{"formula": "tetragonal Tl2CdSnTe4(100)", "sg": "I-42m, No. 121", "case": "2 Te termination above Tl2CdSn, from the bulk band edges", "xc": "HSE06", "electron affinity [eV]": 4.65}
{"formula": "tetragonal ordered Hg0.25Cd0.75Te(102)", "sg": "I-42m, No. 121", "case": "HgCd3Te4 termination above HgCd3Te4, from the bulk band edges", "xc": "r2SCAN+rVV10", "electron affinity [eV]": 4.65}
{"formula": "triclinic RbH2I3O9(001)", "sg": "P1, No. 1", "case": "I (out of HI) termination above O (out of IO2) and O, from the bulk band edges", "xc": "r²SCAN", "electron affinity [eV]": 1.90}
{"formula": "Se2O5", "sg": "P21/c", "case": "(001) surface, ending in O over O and Se, from the bulk band edges", "xc": "HSE06", "electron affinity [eV]": 4.34}
{"formula": "monoclinic BaIn2P2(100)", "sg": "P21/m, No. 11", "case": "In termination above P, from the bulk band edges", "xc": "r2SCAN+rVV10", "electron affinity [eV]": 3.86}
{"formula": "monoclinic C6H4Cl3CsN2O3(001)", "sg": "P21/m, No. 11", "case": "Cl (out of HCl) termination above Cl, C, C, H (out of HCl) and N, from the bulk band edges", "xc": "HSE06", "electron affinity [eV]": 2.05}
{"formula": "TlSnPS4", "sg": "Pna21", "case": "(100) surface, ending in S over S and Tl, from the bulk band edges", "xc": "HSE06", "electron affinity [eV]": 3.37}
{"formula": "orthorhombic Ba2WO5(100)", "sg": "Pnma, No. 62", "case": "BaO2 (out of BaWO2) termination above O, W (out of BaWO2) and BaO, from the bulk band edges", "xc": "HSE06", "electron affinity [eV]": 1.57}
{"formula": "rhombohedral BaGe7P12(11-20)", "sg": "R-3, No. 148", "case": "Ge termination above P, from the bulk band edges", "xc": "r²SCAN", "electron affinity [eV]": 3.66}
{"formula": "mullite-type PbAlO(BO3)", "case": "(101) facet, O termination above B, Pb, 2 O, Pb and O, from the bulk band edges", "xc": "r²SCAN", "electron affinity [eV]": 3.39}
{"formula": "monoclinic TeSe2(111)", "sg": "C2/m, No. 12", "case": "TeSe2 termination above TeSe2, from the bulk band edges", "xc": "r2SCAN+rVV10", "electron affinity [eV]": 4.23}
{"formula": "cubic double perovskite barium magnesium tungstate(100)", "case": "MgWO4 termination above O, from the bulk band edges", "xc": "r²SCAN", "electron affinity [eV]": 3.27}
{"formula": "LaMg2ZnP3", "sg": "P63/mmc", "case": "(0001) surface, ending in half a plane of ZnP over Mg, from the bulk band edges", "xc": "HSE06", "electron affinity [eV]": 3.32}
{"formula": "rorisite (calcium fluorochloride)", "case": "(113) facet, Cl termination above Ca, from the bulk band edges", "xc": "r²SCAN", "electron affinity [eV]": 1.10}
{"formula": "HgAs2", "sg": "P-3m1", "case": "(0001) surface, ending in As over As, from the bulk band edges", "xc": "r2SCAN+rVV10", "electron affinity [eV]": 4.44}
{"formula": "stannite CuZn2GaS4(001)", "case": "half a layer of Zn termination above 2 S, from the bulk band edges", "xc": "HSE06", "electron affinity [eV]": 3.01}
{"formula": "tetragonal Ag2AlBO4(100)", "sg": "I-4, No. 82", "case": "O termination above O, from the bulk band edges", "xc": "r²SCAN", "electron affinity [eV]": 4.51}
{"formula": "orthorhombic barium orthosilicate(100)", "case": "Ba termination above 3 O, Si and BaO, from the bulk band edges", "xc": "HSE06", "electron affinity [eV]": -0.39}
{"formula": "brannerite-type ZnV2O6", "sg": "C2/m", "case": "(201) surface, ending in O over O, from the bulk band edges", "xc": "HSE06", "electron affinity [eV]": 5.65}
{"formula": "cubic Ba6ZrS8(100)", "sg": "Fm-3m, No. 225", "case": "S termination above Ba4S2, from the bulk band edges", "xc": "r2SCAN+rVV10", "electron affinity [eV]": 1.98}
{"formula": "tetragonal Bi2Cu2O2TeSe(101)", "sg": "P4mm, No. 99", "case": "Bi termination above O, from the bulk band edges", "xc": "r²SCAN", "electron affinity [eV]": 3.57}
{"formula": "Ga2TeSe4", "sg": "I4/m", "case": "(110) surface, ending in half a plane of Te over Se, from the bulk band edges", "xc": "r2SCAN+rVV10", "electron affinity [eV]": 3.65}
{"formula": "Sr3SnS4", "sg": "I4/mmm", "case": "(101) surface, ending in half a plane of SnS over SrS, from the bulk band edges", "xc": "r2SCAN+rVV10", "electron affinity [eV]": 3.11}
{"formula": "Co3Sb4O6F6", "sg": "R3", "case": "(02-21) surface, ending in half a plane of O2F2 over 2 Sb, from the bulk band edges", "xc": "r2SCAN+U", "electron affinity [eV]": 3.38}
{"formula": "orthorhombic KNd2CuS4(100)", "sg": "Cmcm, No. 63", "case": "KNd2CuS4 termination above KNd2CuS4, from the bulk band edges", "xc": "r²SCAN", "remark": "4f levels left out", "electron affinity [eV]": 3.35}
{"formula": "MgSnN2", "sg": "Pna21", "case": "(010) surface, ending in MgSnN2 over MgSnN2, pattern: 1 of 2 that end so, from the bulk band edges", "xc": "HSE06", "electron affinity [eV]": 3.76}
{"formula": "triclinic CuSnF6(10-1)", "sg": "P-1, No. 2", "case": "half a layer of F termination above 2 F and CuSn, from the bulk band edges", "xc": "HSE06", "electron affinity [eV]": 5.44}
{"formula": "cubic perovskite cesium germanium tribromide(221)", "case": "half a layer of GeBr2 termination above CsBr, from the bulk band edges", "xc": "HSE06", "electron affinity [eV]": 3.48}
{"formula": "orthorhombic MgW2O6(100)", "sg": "Pmn21, No. 31", "case": "2 O termination above 2 W, from the bulk band edges", "xc": "r2SCAN+U", "electron affinity [eV]": 4.09}
{"formula": "tetragonal CuBe2GaS4(110)", "sg": "I-42m, No. 121", "case": "CuGaS2 termination above Be2S2, from the bulk band edges", "xc": "r²SCAN", "electron affinity [eV]": 3.06}
{"formula": "triclinic C12H36AgBiI12N4(001)", "sg": "P-1, No. 2", "case": "I termination above I and H, from the bulk band edges", "xc": "r2SCAN+rVV10", "electron affinity [eV]": 3.39}
{"formula": "trigonal SrCoRuO6(11-20)", "sg": "P312, No. 149", "case": "half a layer of O termination above half a layer of O and O, from the bulk band edges", "xc": "HSE06", "electron affinity [eV]": 5.45}